Computed values

## tantalum selenide Ta5Se2, neutral Se vacancy defect (Vac(Se)) in a sheet, 28-atom host supercell, Se-rich regime
r²SCAN results
formation enthalpy: 2.53 eV

## tetragonal intermetallic MgZr2Al (#139), neutral Mg vacancy defect (Vac(Mg)), 32-atom supercell, elemental reference states
r²SCAN results
formation enthalpy: 1.71 eV